Simulation summary

With rev-vdW-DF2, we obtain for CO on Pt(111) a nearest-neighbour C_ads–Pt_surf distance of 2.10 Å and a d_C–O of the adsorbed species of 1.19 Å.